crystal  symmetry  method  bulk modulus [GPa]
rhombohedral CSSiZn  R3m, no. 160  PET-OMat-S (machine-learned potential)  125